Calculated properties

Calculations on centrosymmetric orthorhombic (Pbcn) HfO<sub>2</sub> with Fe dopants on 6.25% of the metal sites and dopant-compensating vacancies on 1.56% of the O sites (fully relaxed Hf<sub>30</sub>Fe<sub>2</sub>O<sub>63</sub> supercell, one special quasi-random structure) with r2SCAN+rVV10 yield an effective coordination number of Fe of 5.3, a mean bond length of Fe of 1.997 Å, an effective coordination number of Hf of 5.8, a mean bond length of Hf of 2.077 Å, an effective coordination number of O of 2.9 and a mean bond length of O of 2.072 Å. Calculations on antipolar orthorhombic (Pbca) HfO<sub>2</sub> doped with 12.5 cat.% Fe, charge-compensated by oxygen vacancies on 3.12% of the O sites (fully relaxed Hf<sub>28</sub>Fe<sub>4</sub>O<sub>62</sub> supercell, one special quasi-random structure) with r2SCAN+rVV10 (remark: an electronic state is unsure) yield an effective coordination number of Fe of 5.4, a mean bond length of Fe of 2.027 Å, an effective coordination number of Hf of 6.7, a mean bond length of Hf of 2.124 Å, an effective coordination number of O of 3.4 and a mean bond length of O of 2.112 Å.